Computed values

crystal & symmetry & method & formation energy from the elements [eV atom⁻¹] \\
\hline
ScIn$_{2}$Al$_{2}$GaN$_{6}$ & Cm, No. 8 & PBE & -0.70 \\